## HfRh4In2Si (space group P4/mmm)
HSE06 hybrid DFT results
formation energy from the elements: -0.8 eV per atom

## Sc4Ag2CuAl (space group R-3m)
AM05 results
remark: doubtful: it includes the strain energy of another functional's geometry
formation energy from the elements: -0.3 eV per atom

## Sc2Cu2S5 (space group P42/m)
r2SCAN meta-GGA results
formation energy from the elements: -1.1 eV per atom

## CuHg2GaSe3S (space group Cm)
PET-OMat-S (machine-learned potential) results
formation energy from the elements: -0.3 eV per atom

## Mg3TeSe2 (space group Immm)
DFT (PBEsol) results
formation energy from the elements: -1.1 eV per atom

## Mo3Pd2 (space group I4/mmm)
DFT (PBEsol) results
formation energy from the elements: 0.0 eV per atom

## SrAgAs (space group Immm)
DFT (PBEsol) results
formation energy from the elements: -0.7 eV per atom

## ScGe2InTe5 (space group P3m1)
r²SCAN+rVV10 results
formation energy from the elements: -0.5 eV per atom

## Co3Pt (space group P-6m2)
r2SCAN meta-GGA results
remark: doubtful: it includes the strain energy of another functional's geometry
formation energy from the elements: 0.0 eV per atom

## Pb6Zn4Se2TeS7 (space group Pm)
DFT (PBEsol) results
formation energy from the elements: -0.5 eV per atom

## Ga2AlPS3 (space group Cm)
DFT (PBEsol) results
formation energy from the elements: -0.7 eV per atom

## MoCu5 (space group P-62m)
MACE-MPA-0 (machine-learned potential) results
formation energy from the elements: 0.2 eV per atom

## MgCa (space group Pm-3m)
DFT-LDA results
formation energy from the elements: -0.1 eV per atom

## Ti7P3 (space group P63mc)
r²SCAN+SOC results
remark: doubtful: it includes the strain energy of another functional's geometry
formation energy from the elements: -1.0 eV per atom

## Hf2MnCdC (space group P4/mmm)
SevenNet-l3i5 (machine-learned potential) results
formation energy from the elements: -0.2 eV per atom

## Na2AgAsS4 (space group I-4)
HSE06 hybrid DFT results
formation energy from the elements: -0.6 eV per atom

## TaCuGa2 (space group P4/mmm)
MS2 results
formation energy from the elements: -0.2 eV per atom

## MoGeO2 (space group P3m1)
HSE06 hybrid DFT results
remark: doubtful: it includes the strain energy of another functional's geometry
formation energy from the elements: -1.1 eV per atom

## SnSiC4N8 (space group P-43m)
TM results
formation energy from the elements: 0.1 eV per atom

## MoGa (space group Pm-3m)
DFT (PBEsol) results
formation energy from the elements: 0.1 eV per atom

## Sc2PBi (space group P63/mmc)
SCAN results
formation energy from the elements: -1.2 eV per atom

## Au3AsSeS2 (space group Cm)
DFT-LDA results
formation energy from the elements: 0.0 eV per atom

## Cs2TiWN4 (space group I-4)
DFT (PBEsol) results
formation energy from the elements: -0.9 eV per atom

## ZnHg3Se2Te2 (space group Cmm2)
BEEF-vdW results
formation energy from the elements: -0.2 eV per atom

## ZrV3O8 (space group Cm)
DFT (PBEsol) results
formation energy from the elements: -2.7 eV per atom

## CaPd5AlGa (space group Cmmm)
PET-OMAD-S (machine-learned potential) results
formation energy from the elements: -0.7 eV per atom

## Zr2Ru3CoSi2Ge (space group Amm2)
DFT (PBEsol) results
formation energy from the elements: -0.6 eV per atom

## W5AlN6 (space group P3m1)
r2SCAN meta-GGA results
remark: doubtful: two programs disagree under PBEsol
formation energy from the elements: -0.3 eV per atom

## Hf2Ta3Si4 (space group P21/c)
r²SCAN+SOC results
formation energy from the elements: -0.8 eV per atom

## HfPo (space group P63/mmc)
PET-MAD-S 1.6 (machine-learned potential) results
formation energy from the elements: -0.2 eV per atom

## HfS2Br2 (space group C2/m)
r²SCAN+D3(BJ) results
formation energy from the elements: -1.5 eV per atom

## Cd3Zn5S4Se4 (space group P3m1)
AM05 results
remark: doubtful: it includes the strain energy of another functional's geometry
formation energy from the elements: -0.6 eV per atom